r²SCAN+rVV10 predicts that Ge-Ti co-doped Pbcn Hf₀.₅Zr₀.₅O₂ (3.12 cat.% Ge, 3.12 cat.% Ti) (fully relaxed, single Hf₁₅Zr₁₅GeTiO₆₄ SQS) has an ECN of Ge of 5.9, a d_mean(Ge), bond length of 1.920 Å, an ECN of Hf of 5.8, a d_mean(Hf), bond length of 2.078 Å, an ECN of Zr of 5.8 and a d_mean(Zr), bond length of 2.096 Å.